[HSE06-D3(BJ)//r2SCAN+rVV10] Si(110), with one H on each top Si atom, reaction PCl3 → PCl2* + Cl* (opening one of the surface's Si-Si bonds), 1.25 nm² cell (remark: not checked against measurements): reaction energy from the separated reactants to the adsorbed products, with the surface annealed = -0.09 eV
[r2SCAN+rVV10//rev-vdW-DF2] CHC(a) → C2(a) + H(a) on the Si-terminated (111) face of TiSi2, Strukturbericht C54 (remark: not checked against measurements): surface reaction energy ΔE, each adsorbate in its own cell = 0.45 eV
[PBE0-D3(BJ) on r2SCAN+rVV10 geometries] amorphous SiOCN with 11% H (modelled as Si40O40N18C10H14), reaction Si-N + HCl → Si-Cl + H-N of one molecule with one Si-N bond, at one 1.72 Å bond picked for a low transition state, with the attacked Si bonded to 1 O and 3 N, and the leaving N to 1 H and 2 Si at angles of 116° and 116° to the bond (remark: the same calculation in r2SCAN+rVV10 missed its lab check on reaction energies; the glass is a bond-switching model; the attacked bond doesn't fully break): reaction energy ΔE referenced to the isolated molecule and the bare glass, negative if favorable = -0.59 eV
[optB88-vdW//r2SCAN+rVV10] amorphous WO3 with 4.1 OH per nm² (a model of tungsten's native oxide), reaction [C4H9O3P]H* + MoCl5 → [C4H9O3P]MoCl4* + HCl at a full inhibitor layer of butylphosphonic acid (bound by BuPO3H2 + OH* → PC4H10O3* + H2O; 1.4 per nm²), less one molecule per cell,, 1.46 nm² cell (remark: not checked against measurements; one patch of a glass that a learned potential made): overall energy change of reaction from isolated reactants to isolated products = -0.18 eV